DFT results

Compound & Space group & Theory & Remark & Result \\
\hline
NbV2Si & P42/mmc & DFT (r2SCAN) & the magnetic order is undecided & net moment 0.00 μB/atom \\
LiAgHgGeS4 & Pc & DFT (r2SCAN) & - & bulk modulus 48 GPa \\
V2W3O14 & R-3m & hybrid DFT (HSE06) & - & computed band gap 3.37 eV \\
LaScSeS2 & Pnma & hybrid DFT (HSE06) & - & energy of formation -2.24 eV/atom \\